Computed values

compound	symmetry	theory	ΔH$_{mix}$ relative to RbSeS$_{2}$ (P1) and RbTeS$_{2}$ (P1) [meV/atom]
Rb2TeSeS4	P1	optB88-vdW	-17.21